First-principles data

HfO2 in P-3m1, neutral interstitial hafnium (Hf_i), 27-atom simulation cell by r2SCAN+rVV10 (remark: doubtful: the moment doesn't fit the electron count, so bands are partly filled on this k-mesh) → net μ_spin per cell 1.77 Bohr magnetons, maximum site-projected spin moment 0.171 Bohr magnetons
Al4Te2SeS in Pm, substitutional arsenic impurity at the sulfur site (As_S), 1 out of 4 by RPBE → net μ_spin per cell 1 Bohr magnetons, maximum site-projected spin moment 0.498 Bohr magnetons
Cr2ZnO4 in I41/amd, substitutional copper impurity at the zinc site (Cu_Zn), 1 out of 4 by DFT (PBEsol) (remark: doubtful) → net μ_spin per cell 0.017 Bohr magnetons, maximum site-projected spin moment 2.654 Bohr magnetons
InS, neutral indium monovacancy (V_In) in a sheet, 36-atom simulation cell by HSE06 hybrid DFT (remark: doubtful) → net μ_spin per cell 1 Bohr magnetons
Al2O3 in R-3, neutral aluminum monovacancy (V_Al) (site 2 of 3), 40-atom simulation cell by DFT-LDA → net μ_spin per cell 3 Bohr magnetons, maximum site-projected spin moment 0.256 Bohr magnetons
β-Si3N4, neutral nitrogen monovacancy (V_N) (site 1 of 2), 28-atom simulation cell by r2SCAN meta-GGA → net μ_spin per cell 1 Bohr magnetons, maximum site-projected spin moment 0.110 Bohr magnetons
orthorhombic BaSi2, neutral barium monovacancy (V_Ba) (9-fold site), 24-atom simulation cell by DFT (PBE) (remark: doubtful) → net μ_spin per cell 0.163 Bohr magnetons, maximum site-projected spin moment 0.013 Bohr magnetons
B2AlN3 in P3m1, substitutional silicon impurity at the boron site (Si_B) (site 2 of 4), 25% Si doping by DFT (PBE) (remark: doubtful: the moment doesn't fit the electron count, so bands are partly filled on this k-mesh) → net μ_spin per cell 0.599 Bohr magnetons, maximum site-projected spin moment 0.321 Bohr magnetons
InMo3Se3 in P63/m, substitutional chromium impurity at the molybdenum site (Cr_Mo), 1 out of 12 by DFT (PBE) (remark: doubtful) → net μ_spin per cell 0.113 Bohr magnetons, maximum site-projected spin moment 0.181 Bohr magnetons
BiSb3Se6, substitutional tin impurity at the antimony site (Sn_Sb) (site 1 of 3) in a sheet, 1 out of 6 by rev-vdW-DF2 (remark: doubtful) → net μ_spin per cell 0.000 Bohr magnetons, maximum site-projected spin moment 0.000 Bohr magnetons
ScAlO3 in R3, Zr substituting for Sc (site 2 of 2), 1 in 8 by WC → net μ_spin per cell 1 Bohr magnetons, maximum site-projected spin moment 0.287 Bohr magnetons
LiIO3 in P3, substitutional tin impurity at the iodine site (Sn_I), 1 out of 6 by r2SCAN meta-GGA → net μ_spin per cell 1 Bohr magnetons, maximum site-projected spin moment 0.184 Bohr magnetons